First-principles data

We ran MACE-MPA-0 (machine-learned potential) on In3AlNP3 [P3m1] and found that its bulk modulus B_0 is 78 GPa.
When Ir2HgGa [P42/mmc] is calculated with DFT-r2SCAN (remark: doubtful), the reflectivity R(λ = 589 nm) is 51.05 %, the real part of the complex refractive index at 589 nm is 3.183, the imaginary refractive index (589 nm) is 2.918 and the real part of the complex refractive index at 193 nm is 2.350.
When K2CdSiTe4 [I-42m] (+3% biaxial strain in the (110) plane) is calculated with RS-DDH, the calculated smallest direct gap is 2.272 eV.
We ran DFT (LDA) on LiCoFeO3 [C2] and found that its density of electronic states g(E) within roughly 0.4 eV on either side of the Fermi level is 0.762 states/eV per atom, its spin polarization near the Fermi level is -16.78 % and its largest single-site spin moment (m_max) is 3.570 μ_B.
We ran DFT-r2SCAN on K2VBr6 [Fm-3m] (spins alternating (001) planes) and found that its net magnetic moment μ is 0.00 μ_B/atom.
When MgSiSbAs [I212121] is calculated with DFT-r2SCAN, the average volume per atom is 26.6 A^3/atom.
When CTe2 [P42/mnm] is calculated with rev-vdW-DF2, the average volume per atom is 36.2 A^3/atom.
We ran DFT-PBEsol on RbKS5 [Cm] and found that its average distance from the S site to its first coordination shell is 2.473 Å.
We ran DFT-HSE06 on Ti3Ni4 [I4/mmm] and found that its E_f is -0.32 eV/atom.
We ran SCAN+rVV10 on FeCo4AgGa2 [P4/mmm] and found that its density of electronic states g(E) within roughly 0.2 eV on either side of the Fermi level is 0.522 states/eV per atom, its spin polarization near the Fermi level is -28.01 % and its largest single-site spin moment (m_max) is 2.858 μ_B.
When CoCu5 [P2/m] is calculated with DFT-PBEsol, the bulk modulus B_0 is 179 GPa.
When BaSrPb2Se4 [P2/m] is calculated with DFT-r2SCAN, the average volume per atom is 31.7 A^3/atom.